First-principles data

PdAlSn (F-43m) was studied in PET-OMat-S (machine-learned potential), where its volume equals 20.2 Å³ per atom.
Within r²SCAN, Rh1 Ru3 (Pm-3m) is found to have a bulk modulus of 324 GPa.
Within PET-OMat-S (machine-learned potential), Ca2N2H (C2/c) is found to have a formation energy of -0.64 eV per atom.
Within GGA-PBEsol, B2 Ba1 Rh3 (P6/mmm) (remark: without LO-TO splitting) is found to have a highest zone-center phonon of 551 cm⁻¹.
Within r2SCAN+D3(BJ)-ATM, Ba2 Cd3 O6 Zn1 (C2) is found to have an electron effective mass of 0.28 electron masses.
Within r²SCAN, BiAlO3 (P4mm) is found to have a volume of 11.8 Å³ per atom.
Within r²SCAN, monoclinic Ba2BiTaO6 (-1% uniaxial strain along [001]) is found to have a longest distance from O to its first shell of neighbours of 1.997 Å and a mean transverse strain of 0.355 %.
LiSrP (P-6m2) (-1.2% biaxial strain in the (11-20) plane) was studied in HSE06, where its strain normal to the (11-20) plane equals 0.426 %.
Within GGA-PBEsol, Cu1 Lu1 S3 Sn1 (P21/m) is found to have a density of 6.281 g/cm³, a mean distance to the nearest neighbour of 2.435 Å, a lattice constant a of 3.835 Å, a lattice constant b of 9.866 Å, a lattice constant c of 6.604 Å and a β of the conventional cell of 106.3 °.
Within PET-OMAD-S (machine-learned potential), InPO4 (I41/amd) (remark: without LO-TO splitting) is found to have a highest zone-center phonon of 1029 cm⁻¹.
ZnSiN2 (I-42d) was studied in GGA-PBEsol, where its elastic constant C13 equals 167.8 GPa, its elastic constant C33 equals 303.4 GPa, its elastic constant C44 equals 171.5 GPa, its Poisson's ratio (Hill average) equals 0.261, its longitudinal speed of sound in a polycrystal equals 8.673 km/s and its transverse speed of sound in a polycrystal equals 4.935 km/s.
Within GGA-PBEsol, Ba1 La1 Na1 O6 W1 (F-43m) is found to have a lowest optical phonon at the zone centre (negative if imaginary) of -140.2 cm⁻¹.